First-principles data

formula  case  theory  remark  shortest bond from adsorbate H to surface Ta [angstrom]  maximum change in B–H bond length upon adsorption [angstrom]
B2H6 adsorbed on bare cubic TaN(100), distorted  coverage 0.65 per nm², intact  r2SCAN+rVV10  the thin slab distorts; the surface is metastable, as it has a lower form; at best metastable, as a reacted form is lower in r2SCAN+rVV10  2.15  0.026